First-principles data

DFT (PBEsol) run on HgCd4Se2Te3 (R3m, no. 160) finished: formation energy per atom = -0.38 eV atom⁻¹
SG4 run on CuGa3P2Se2 (P-4m2, no. 115) finished: formation energy per atom = -0.39 eV atom⁻¹
DFT (PBEsol) run on Cd3ZnTe4 (Amm2) finished: formation energy per atom = -0.38 eV atom⁻¹
PET-MAD-S 1.6 (machine-learned potential) run on Zn2SSe (P-4m2) finished: formation energy per atom = -0.94 eV atom⁻¹
DFT (LDA) run on Ti2Si3C5 (R3m, no. 160) (remark: doubtful: it includes the strain energy of another functional's geometry) finished: formation energy per atom = -0.14 eV atom⁻¹
LAK run on RaO2 (C2/m, no. 12) (remark: doubtful: it includes the strain energy of another functional's geometry) finished: formation energy per atom = -2.04 eV atom⁻¹
r2SCAN+rVV10 run on NiW3B4 (Cm, no. 8) finished: formation energy per atom = -0.28 eV atom⁻¹
DFT (PBEsol) run on Ag5Si (P-62m, no. 189) finished: formation energy per atom = 0.07 eV atom⁻¹
r2SCAN+SOC run on Cu2HgSiSeTe3 (Cm) (remark: doubtful: it includes the strain energy of another functional's geometry) finished: formation energy per atom = -0.19 eV atom⁻¹
MACE-MPA-0 (machine-learned potential) run on HfPt2B2 (I4/mmm, no. 139) finished: formation energy per atom = -0.57 eV atom⁻¹
MS0 run on Na2TlInF6 (R3, no. 146) (remark: doubtful: it includes the strain energy of another functional's geometry) finished: formation energy per atom = -2.49 eV atom⁻¹
hybrid DFT (HSE06) run on Hg2CdZnO4 (I-42m, no. 121) finished: formation energy per atom = -0.68 eV atom⁻¹